First-principles data

| Formula | Symmetry | System | Method | Remark | Result |
|---|---|---|---|---|---|
| FePdNi2 | I4/mmm, No. 139 | - | MACE-MPA-0 (machine-learned potential) | - | lowest optical phonon at the zone centre (negative if imaginary) 160.1 cm⁻¹ |
| L10 FePt | P4/mmm | (110) surface, 5.7 Å film | LDA (VWN) | doubtful | spin polarisation near the Fermi level -44.71 % |